Calculated properties

Calculations on an O atom (bonded to 3 Al at 1.77 to 1.81 Å; 4.1 Å from the defect's centre; 4.4 Å into the amorphous Al2O3 from the interface at the C face (000-1) of 4H-SiC) at an O vacancy (charge +2; 2.1 Å into the amorphous Al2O3 from the interface at the C face (000-1) of 4H-SiC) in a stack of Al2O3/4H-SiC(0001) interface with DFT-HSE06 (remark: one small model of the interface; includes a wider rearrangement of the stack) yield an IAO atomic charge of oxygen in the electronic ground state of -0.89 e.
Calculations on an O atom (bonded to 1 Ga at 1.87 Å and 2 In at 2.07 to 2.22 Å; 3.4 Å from the defect's centre; 3.1 Å into the amorphous In3GaZn2O8 from the interface) at an O vacancy with added 2 H (charge +2; 1.3 Å into the amorphous In3GaZn2O8 from the interface) in a stack of a-HfO2-coated a-In3GaZn2O8 with DFT-HSE06 (remark: one small model of the interface) yield an IAO atomic charge of oxygen in the electronic ground state of -0.82 e.
With DFT-HSE06, we obtain for an O atom (bonded to 1 O at 1.44 Å, 1 Si at 1.74 Å and 1 Hf at 2.17 Å; 1.7 Å from the defect's centre; 0.5 Å into the monoclinic HfO2 from the interface) at a regular Si atom (as a self-trapping site) (charge +2; 0.6 Å into the amorphous SiO2 from the interface) in a stack of layer of (001)-oriented m-HfO2 with an amorphous SiO2 underlayer (remark: one small model of the interface) an IAO atomic charge of oxygen in the electronic ground state of -0.43 e.
With DFT-HSE06, we obtain for an O atom (bonded to 3 Zr at 2.07 to 2.24 Å; 2.3 Å from the defect's centre; 4.7 Å into the amorphous ZrO2 from the other interface) at an O vacancy (charge +2; 5.5 Å into the amorphous ZrO2 from the interface) in a stack of a-ZrO2-coated a-Al2O3 (remark: one small model of the interface; includes a wider rearrangement of the stack) an IAO atomic charge of oxygen in the electronic ground state of -0.84 e.
With DFT-HSE06, we obtain for an O atom (bonded to 2 Si at 1.61 to 1.62 Å with an angle of 142°; 2.9 Å from the defect's centre; 2.4 Å into the amorphous SiO2 from the interface) at an O vacancy with added Cl (charge +1; 0.4 Å into the amorphous SiO2 from the interface) in a stack of amorphous SiO2 on amorphous InGaZnO4 (model 2) (remark: one small model of the interface; includes a wider rearrangement of the stack) an IAO atomic charge of oxygen in the electronic ground state of -0.92 e.
Calculations on an O atom (bonded to 2 Si at 1.61 to 1.67 Å with an angle of 135°; 3.3 Å from the defect's centre; 0.8 Å into the amorphous SiO2 from the interface) at a Si dangling bond (backed by three Si) (charge -1; 0.5 Å into the Si from the interface) in a stack of SiO2 on (001) silicon under 1.5% in-plane biaxial compression with DFT-HSE06 (remark: one small model of the interface) yield an IAO atomic charge of oxygen in the electronic ground state of -0.90 e.
With DFT-HSE06, we obtain for an O atom (bonded to 1 C at 1.24 Å and 1 In at 2.28 Å with an angle of 128°; bonded to the added C; 1.5 Å into the amorphous InGaZn4O7 from the interface) at C on O's site with added H (charge +7; 2.8 Å into the amorphous InGaZn4O7 from the interface) in a stack of amorphous Al2O3 on amorphous InGaZn4O7 (remark: one small model of the interface; includes a wider rearrangement of the stack; an unsure alignment; atoms move off their sites) an IAO atomic charge of oxygen in the electronic ground state of -0.52 e.
With DFT-HSE06, we obtain for an added O atom (bonded to 1 H at 0.97 Å, 1 Al at 1.83 Å and 1 As at 2.00 Å; 0.2 Å into the In0.5Ga0.5As from the interface) at an As dangling bond (backed by one Al, one Ga and one In) with added OH (charge 0; 0.6 Å into the In0.5Ga0.5As from the interface) in a stack of Al2O3 on As-terminated In0.5Ga0.5As(001) (remark: one small model of the interface; the alloy is an ordered stand-in) an IAO atomic charge of oxygen in the electronic ground state of -0.70 e.